| Crystal | Space group | Method | Current spin polarization (majority spin positive) [%] |
|---|---|---|---|
| Pd5Mn | P-62m, #189 | GGA-PBEsol | -4 |
| Al2Ga2Eu | I4/mmm, #139 | GGA-PBEsol | 8 |